(NH4)2SeBr6 (Fm-3m): calculated and measured properties

Density. Calculations give 3.51 g/cm³ with r2SCAN+rVV10. Measurements give 3.326 g/cm³ (298 K).